Cu2MgGeTe4 in I-42m, temperature: 300 by Boltzmann equation in PET-MAD, on a structure that the potential relaxed and DFT didn't → mean lattice thermal conductivity κL at 300 K (BTE, machine learning potential) 7.88 W m-1 K-1, largest eigenvalue of the κl tensor at 300 K (MLIP + BTE) 8.12 W m-1 K-1, κL along the lowest-κ direction at 300 K (MLIP, BTE) 7.40 W m-1 K-1, lattice thermal conductivity anisotropy ratio κ_max/κ_min at 300 K (BTE, machine-learned potential) 1.10, MLIP-BTE average κ_lat at 300 K with no isotope scattering 8.07 W m-1 K-1, mode-averaged relative phonon linewidth ⟨Γ/ω⟩ (MLFF + BTE, 300 K) 1.16 %
Cu(IO3)2 in P21, temperature: 300 by Boltzmann equation in PET-OMat, on a structure that the potential relaxed and DFT didn't (remark: without scattering by spins) → mean lattice thermal conductivity κL at 300 K (BTE, machine learning potential) 1.24 W m-1 K-1, largest eigenvalue of the κl tensor at 300 K (MLIP + BTE) 1.68 W m-1 K-1, κL along the lowest-κ direction at 300 K (MLIP, BTE) 0.96 W m-1 K-1, lattice thermal conductivity anisotropy ratio κ_max/κ_min at 300 K (BTE, machine-learned potential) 1.75, MLIP-BTE average κ_lat at 300 K with no isotope scattering 1.25 W m-1 K-1, lattice thermal conductivity along the a axis at 300 K from the Boltzmann transport equation with a machine learning interatomic potential 1.42 W m-1 K-1